Simulation summary

r²SCAN+rVV10 predicts that MoCl5 adsorbed on bare Rh(111) (0.99 nm² cell) (remark: r2SCAN+rVV10's magnetism here may be an artefact) has a minimum interatomic distance between Mo of the adsorbed molecule and Rh of the substrate surface of 2.43 Å, a minimum interatomic distance between Cl of the adsorbed molecule and Rh of the substrate surface of 2.36 Å, a Δd_max(Mo–Cl)/d0 upon adsorption of 16 % and a net Bader charge of the adsorbed molecule of -0.73 e.